DFT results

crystal  system  method  remark  smallest-magnitude principal component of the carbon-13 HFC tensor [MHz]  principal ¹³C hyperfine coupling constant of intermediate magnitude [MHz]  ¹³C hyperfine principal value A_zz (largest in magnitude) [MHz]  core polarisation term of the ¹³C isotropic HFCC [MHz]
4H-carborundum  O interstitial (Oᵢ), 4H polytype, charge -1, spin 1/2, about Cs symmetry, nucleus: C with 4 Si at 1.88 to 1.90 Å, 3.6 Å from the atom with the most spin  HSE06  this charge is never the stable one; probably depends on the cell's size  32.0  32.3  33.1  0.78